optB86b-vdW run on BaSrCu4O6 (C2/m) (remark: doubtful: it includes the strain energy of another functional's geometry) finished: energy relative to the composition-weighted average of SrCu₂O₃ and BaCu₂O₃ in their Cmmm forms = 8.986 meV per atom